Simulation summary

Formula, Space group, Method, Formation energy [eV/atom]
FeCo₂, "Cmmm, no. 65", r2SCAN, -0.10
Na₂ZrBr₆, "P-31m, no. 162", r2SCAN+rVV10, -1.69
KPuO₄, "C2/c, no. 15", r2SCAN+U, -2.33
NbCrGa, "Amm2, no. 38", r2SCAN, -0.16
CoRh₁₂Ir₃, "P4/mmm, no. 123", r2SCAN, 0.00
Sr₂RhO₅, "Pnma, no. 62", r2SCAN, -1.94
Hf2TiN3, Immm, r2SCAN, -1.89
LaIrZn₃, "Cmcm, no. 63", r2SCAN, -0.45
La₂Rh₂Cd, "P4/mbm, no. 127", r2SCAN, -0.67
La₄NiIn, "C2/c, no. 15", r2SCAN, -0.30
CsScPuBr6, C2, r2SCAN+rVV10, -1.93
Ni3InTe2, I4/mmm, r2SCAN, -0.14